monoclinic CuAuSe2 (space group C2/m, No. 12) was studied in r2SCAN+rVV10, where its average QTAIM charge of Cu equals 0.51 e, its average QTAIM charge of Au equals 0.06 e and its average QTAIM charge of Se equals -0.28 e.
Within r2SCAN+rVV10, cubic Rb2LiLuBr6 (space group Fm-3m, No. 225) is found to have an average QTAIM charge of Rb of 0.88 e, an average QTAIM charge of Li of 0.91 e, an average QTAIM charge of Lu of 2.03 e and an average QTAIM charge of Br of -0.78 e.
monoclinic KTlS (space group P21/m, No. 11) was studied in r2SCAN+rVV10, where its average QTAIM charge of K equals 0.79 e, its average QTAIM charge of Tl equals 0.38 e and its average QTAIM charge of S equals -1.17 e.
MnTl2SnPo4 (space group I-42m) was studied in r2SCAN+rVV10, where its average QTAIM charge of Mn equals 0.85 e, its average QTAIM charge of Tl equals 0.41 e, its average QTAIM charge of Sn equals 0.53 e and its average QTAIM charge of Po equals -0.55 e.
Within r2SCAN+rVV10, rhombohedral Na2ZrBr6 (space group R-3, No. 148) is found to have an average QTAIM charge of Na of 0.87 e, an average QTAIM charge of Zr of 2.29 e and an average QTAIM charge of Br of -0.67 e.
Within r2SCAN+rVV10, tetragonal Li2GaAlTe4 (space group I-4, No. 82) is found to have an average QTAIM charge of Li of 0.87 e, an average QTAIM charge of Ga of 0.75 e, an average QTAIM charge of Al of 2.02 e and an average QTAIM charge of Te of -1.13 e.
Cu12As4S13 tennantite was studied in r2SCAN, where its average QTAIM charge of Cu equals 0.55 e, its average QTAIM charge of As equals 0.77 e and its average QTAIM charge of S equals -0.74 e.
tetragonal Sr2MgPt3Zn4 (space group P-4m2, No. 115) was studied in r2SCAN, where its average QTAIM charge of Sr equals 1.40 e, its average QTAIM charge of Mg equals 1.48 e, its average QTAIM charge of Pt equals -1.45 e and its average QTAIM charge of Zn equals 0.02 e.
orthorhombic LaIrSn2 (space group Cmcm, No. 63) was studied in r2SCAN, where its average QTAIM charge of La equals 1.47 e, its average QTAIM charge of Ir equals -1.51 e and its average QTAIM charge of Sn equals 0.02 e.
hexagonal Hf3PdAu2Al3 (space group P-62m, No. 189) was studied in r2SCAN, where its average QTAIM charge of Hf equals 1.72 e, its average QTAIM charge of Pd equals -3.27 e, its average QTAIM charge of Au equals -3.08 e and its average QTAIM charge of Al equals 1.43 e.
Within r2SCAN+rVV10, monoclinic Ba3Ta2S8 (space group P2/m, No. 10) is found to have an average QTAIM charge of Ba of 1.54 e, an average QTAIM charge of Ta of 2.18 e and an average QTAIM charge of S of -1.12 e.
Within r2SCAN+U, orthorhombic CuPdO3 (space group Cmmm, No. 65) is found to have an average QTAIM charge of Cu of 1.21 e, an average QTAIM charge of Pd of 1.51 e and an average QTAIM charge of O of -0.91 e.
Within r2SCAN+rVV10, triclinic C15H20O4S (space group P-1, No. 2) is found to have an average QTAIM charge of C of 0.03 e, an average QTAIM charge of H of 0.10 e, an average QTAIM charge of O of -1.28 e and an average QTAIM charge of S of 2.56 e.
Within r2SCAN+rVV10, C12H8N6 (space group P21/c) is found to have an average QTAIM charge of C of 0.34 e, an average QTAIM charge of H of 0.10 e and an average QTAIM charge of N of -0.82 e.
Within r2SCAN, monoclinic Y2Ag3ScS6 (space group C2/m, No. 12) is found to have an average QTAIM charge of Ag of 0.46 e, an average QTAIM charge of Y of 2.03 e, an average QTAIM charge of Sc of 1.89 e and an average QTAIM charge of S of -1.22 e.
Nd3Mn4Sn4 (space group Immm) was studied in r2SCAN, where its average QTAIM charge of Nd equals 1.39 e, its average QTAIM charge of Mn equals 0.24 e and its average QTAIM charge of Sn equals -1.28 e.